* subsurface N_i beneath Si/Ti-terminated Ti5Si3(0001), 2 N* per cell, areal density 4.2 nm⁻², weakest-binding one moved to its minimum-energy site in the first 2.15 Å under the surface, other N* staying adsorbed: rev-vdW-DF2 (remark: this method missed its lab check on pure metals; reference state: metastable, as a structure with one of the layer's atoms under the surface lies lower) ΔE vs. N(ads) -2.62 eV
* N absorbed at a subsurface interstitial site of the Mo/Si-terminated tetragonal MoSi2(110) surface, N coverage 9.3 atoms/nm² (5 per cell), most weakly bound atom at its most stable site 2.15–4.3 Å below the surface, the rest staying adsorbed: BEEF-vdW on rescaled rev-vdW-DF2 geometries (remark: the same calculation in rev-vdW-DF2 missed its lab check on pure metals; the layer reconstructs the surface, and other reconstructions may be lower; reference state: metastable, as a structure with another adatom moved lies lower) ΔE vs. N(ads) 2.06 eV
* interstitial nitrogen impurity just beneath the (111) face of molybdenum, N coverage 5.8 atoms/nm² (3 per cell), most weakly bound atom at its most stable site 2.15–4.3 Å below the surface, the rest staying adsorbed: BEEF-vdW on rescaled rev-vdW-DF2 geometries (remark: the same calculation in rev-vdW-DF2 missed its lab check on pure metals) ΔE vs. N(ads) 1.60 eV
* subsurface N interstitial in Si-terminated C49-TiSi2(021), axes a < c < b, the most weakly bound atom of an adsorbed layer of 9.8 N atoms/nm² (8 per cell), with the others left on the surface, most stable site 2.37 to 4.73 Å deep: RPBE on rescaled rev-vdW-DF2 geometries (remark: the same calculation in rev-vdW-DF2 missed its lab check on pure metals; the real surface would probably be partly covered by its own adatoms; the layer reconstructs the surface, and other reconstructions may be lower; reference state: metastable, as a structure with one of the layer's atoms under the surface lies lower) ΔE vs. N(ads) 1.55 eV
* interstitial N beneath the Si-terminated (011) surface of MnP-type RhSi, axes b < a < c, weakest-bound atom of a 10.1 N atoms/nm² adlayer (8 per cell), rest left on the surface, most stable site 2.15–4.3 Å below the surface: BEEF-vdW on rescaled rev-vdW-DF2 geometries (remark: the same calculation in rev-vdW-DF2 missed its lab check on pure metals; a whole plane shifted sideways, so it may depend on the slab's size; metastable, as a structure with a displaced host atom lies lower; reference state: metastable, as a structure with a displaced host atom lies over 1 eV lower) ΔE vs. N(ads) 1.26 eV
* subsurface interstitial N under the Si-terminated ZrSi2(021) surface, axes c < a < b, the most weakly bound atom of an adsorbed layer of 4.9 N atoms/nm² (3 per cell), with the others left on the surface, most stable site up to 2.58 Å deep: RPBE on rescaled rev-vdW-DF2 geometries (remark: the same calculation in rev-vdW-DF2 missed its lab check on pure metals) ΔE vs. N(ads) 0.18 eV